Computed values

an extra Au atom in amorphous La2O3, Fermi level at mid-gap; PBEsol on r2SCAN geometries (remark: not checked against measurements; a learned potential made the glass); equilibrium charge state: 1 e
GaAs [F-43m], interstitial Ni at the Ga core of the Frank partial of vacancy type, Burgers vector 1/3⟨111⟩, line along ⟨110⟩, fault plane (111), lowest core structure found, one defect per 16.0 Å of line; HSE06 on r2SCAN geometries (remark: not checked against measurements); equilibrium charge state q at the dislocation core for EF = E_VBM + Eg/2: 1 e; most stable charge state in the bulk with the Fermi level at mid-gap: 0.00 e; charge transition level ε(+1/0) in the bulk, relative to the VBM: 0.60 eV
excess Mn atom in non-crystalline Si₂N₂O, Fermi level at mid-gap; HSE06 on r2SCAN geometries (remark: not checked against measurements; a learned potential made the glass; no lower charge was tried; the guest binds to a flaw of the glass in some cells); equilibrium charge state: 0.00 e
excess Ni atom in non-crystalline Si₂N₂O, Fermi level at mid-gap; PBEsol on r2SCAN geometries (remark: not checked against measurements; a learned potential made the glass); equilibrium charge state: 0.00 e
excess Zn atom in non-crystalline WO₃, Fermi level at mid-gap; DD-PBE0 on r2SCAN geometries (remark: not checked against measurements; a learned potential made the glass); equilibrium charge state: 2 e
excess Mg atom in non-crystalline Y₂O₃, Fermi level at mid-gap; HSE06 on r2SCAN geometries (remark: not checked against measurements; a learned potential made the glass); equilibrium charge state: 2 e
an extra Sn atom in silicon-rich hydrogenated amorphous silicon nitride (SiN:H) with 13% H, Fermi level at mid-gap; r2SCAN+rVV10 on r2SCAN geometries (remark: not checked against measurements; the glass is a bond-switching model; no lower charge was tried); equilibrium charge state: 0.00 e
cubic germanium [Fd-3m], Ge-site B impurity at the 90-degree Shockley partial dislocation, Burgers vector 1/6⟨112⟩, line along ⟨110⟩, glide plane (111), core structure: glide set, with the single-period reconstruction, one defect per 16.1 Å of line; HSE06 on r2SCAN geometries (remark: not checked against measurements; an electronic state is unsure); equilibrium charge state q at the dislocation core for EF = E_VBM + Eg/2: -1 e; most stable charge state in the bulk with the Fermi level at mid-gap: -1 e
an extra Au atom in amorphous InGaZnO4, Fermi level at mid-gap; r²SCAN (remark: not checked against measurements; a learned potential made the glass); equilibrium charge state: 1 e
excess V atom in non-crystalline Si₃N₄, Fermi level at mid-gap; r2SCAN+rVV10 on r2SCAN geometries (remark: not checked against measurements; a learned potential made the glass; no lower charge was tried; the guest binds to a flaw of the glass in some cells); equilibrium charge state: 0.00 e
hexagonal silicon carbide [P6₃mc], O_i at a pure-edge threading dislocation with b = 1/3⟨11-20⟩, 4H polytype, Burgers vector 1/3⟨11-20⟩, line along [0001], glide plane (1-100), lowest core structure found, one defect per 10.1 Å of line; HSE06 on r2SCAN geometries (remark: not checked against measurements); equilibrium charge state q at the dislocation core for EF = E_VBM + Eg/2: 1 e; most stable charge state in the bulk with the Fermi level at mid-gap: 0.00 e; charge transition level ε(+2/+1) at the dislocation core, relative to the bulk VBM: 1.15 eV; charge transition level ε(+1/0) at the dislocation core, relative to the bulk VBM: 1.75 eV; charge transition level ε(0/-2) in the bulk, relative to the VBM: 2.49 eV
additional Y atom in carbon-doped oxide (SiCOH) with one methyl per Si atom, Fermi level at mid-gap; r²SCAN (remark: not checked against measurements; the glass is a bond-switching model; a higher charge may be more stable); equilibrium charge state: 1 e
hexagonal aluminum nitride [P6₃mc], O replacing N at an edge-type threading dislocation with an a-type Burgers vector, Burgers vector 1/3⟨11-20⟩, line along [0001], glide plane (1-100), core structure: 4 ring, one defect per 10.0 Å of line; HSE06 on r2SCAN geometries (remark: not checked against measurements); equilibrium charge state q at the dislocation core for EF = E_VBM + Eg/2: 1 e; most stable charge state in the bulk with the Fermi level at mid-gap: 1 e; charge transition level ε(+1/0) at the dislocation core, relative to the bulk VBM: 3.17 eV; charge transition level ε(0/-2) at the dislocation core, relative to the bulk VBM: 3.63 eV; charge transition level ε(+1/-1) in the bulk, relative to the VBM: 5.13 eV
one Ge interstitial in carbon-doped oxide (SiCOH) with a methyl-to-Si ratio of 1/3, Fermi level at mid-gap; r²SCAN (remark: not checked against measurements; the glass is a bond-switching model; a higher charge may be more stable; no lower charge was tried); equilibrium charge state: 0.00 e
cubic indium phosphide [F-43m], tellurium on the phosphorus sublattice at the In-core 30° Shockley partial dislocation, Burgers vector 1/6⟨112⟩, line along ⟨110⟩, glide plane (111), core structure: glide set, with its core atoms paired along the line, one defect per 16.7 Å of line; HSE06 on r2SCAN geometries (remark: not checked against measurements); lowest-formation-energy charge state in the dislocation core, EF − EV = 65% of Eg: 1 e; stable q (bulk site, EF 65% of the way from VBM to CBM): 1 e
one extra Rh atom in a BPSG network with three B and two P to every 14 Si, Fermi level at mid-gap; r2SCAN+rVV10 on r2SCAN geometries (remark: not checked against measurements; the glass is a bond-switching model); equilibrium charge state: 1 e